Computed values

formula, system, theory, remark, result
bare (100) face of TiN, "inhibitor layer of 1,3-diisopropylimidazol-2-ylidene (bound by IiPr → C9H15N2* + ½ H2), cell footprint 1.78 nm²", RPBE//r2SCAN+rVV10, r2SCAN+rVV10 missed its lab check on layers' densities and losses; its electronic state is in doubt, saturation coverage (until sites run out or further molecules gain over 0.5 eV less than the first) 1.1 molecules per nm²
"bare tetragonal W2N(001), of the β-Mo2N type", "inhibitor layer of (dimethylamino)trimethylsilane (bound by SiMe3(NMe2) → SiC5H14N* + ½ H2), 1.46 nm² cell", r2SCAN+rVV10, this method missed its lab check on layers' densities and losses; the slab has a lower form, saturation coverage (until sites run out or further molecules gain over 1.3 eV less than the first) 2.0 molecules per nm²
amorphous HfO2 with 6.7 OH/nm², "inhibitor layer of CF3C2H4SH (bound by CF3C2H4SH + OH* → C3H4SF3* + H2O), cell footprint 1.19 nm²", rev-vdW-DF2//r2SCAN+rVV10, r2SCAN+rVV10 missed its lab check on layers' densities and losses; one patch of a glass that a learned potential made, saturation coverage (until sites run out or further molecules gain over 0.5 eV less than the first) 3.3 molecules per nm²
"Co (0001), bare", "inhibitor layer of trimethoxy(propyl)silane (bound by Si(nPr)(OMe)3 → SiC6H15O3* + ½ H2), cell footprint 1.47 nm²", r2SCAN+rVV10, this method missed its lab check on layers' densities and losses; a molecule has in effect broken, saturation coverage (until sites run out or further molecules gain over 0.5 eV less than the first) 1.4 molecules per nm²
"disordered RuO2/Ru(0001) with 3.8 OH nm⁻², a stand-in for ruthenium's native oxide", "inhibitor layer of 3-hexyne (bound by hexyne → C6H10*), cell footprint 1.57 nm²", optB88-vdW//r2SCAN+rVV10, r2SCAN+rVV10 missed its lab check on layers' densities and losses; its electronic state is in doubt; one more molecule would fit; one patch of a glass that a learned potential made, saturation coverage (until sites run out or further molecules gain over 0.5 eV less than the first) 0.6 molecules per nm²
"Ta (110), bare", "inhibitor layer of aniline (bound by aniline → C6H6N* + ½ H2), cell footprint 1.23 nm²", optB88-vdW//r2SCAN+rVV10, r2SCAN+rVV10 missed its lab check on layers' densities and losses, saturation coverage (until sites run out or further molecules gain over 2.0 eV less than the first) 2.4 molecules per nm²
"W (110), bare", "inhibitor layer of benzenethiol (bound by PhSH → C6H5S* + ½ H2), cell footprint 1.48 nm²", rev-vdW-DF2//r2SCAN+rVV10, r2SCAN+rVV10 missed its lab check on layers' densities and losses, saturation coverage (until sites run out or further molecules gain over 2.0 eV less than the first) 2.0 molecules per nm²
"Ru (0001), bare", "inhibitor layer of octylphosphonic acid (bound by OctPO3H2 → PC8H18O3* + ½ H2), cell footprint 1.57 nm²", RPBE//r2SCAN+rVV10, r2SCAN+rVV10 missed its lab check on layers' densities and losses, saturation coverage (until sites run out or further molecules gain over 2.0 eV less than the first) 5.7 molecules per nm²
bare NiAl(110), "inhibitor layer of butanethiol (bound by BuSH → C4H9S* + ½ H2), 0.92 nm² cell", r2SCAN+rVV10, this method missed its lab check on layers' densities and losses, saturation coverage (until sites run out or further molecules gain over 0.9 eV less than the first) 6.5 molecules per nm²
bare c-TaN(100) (distorted), "inhibitor layer of butylphosphonic acid (bound by BuPO3H2 → PC4H10O3* + ½ H2), cell footprint 1.54 nm²", r2SCAN+rVV10, this method missed its lab check on layers' densities and losses; its electronic state is in doubt; r2SCAN+rVV10's magnetism here may be an artefact, saturation coverage (until sites run out or further molecules gain over 1.9 eV less than the first) 5.2 molecules per nm²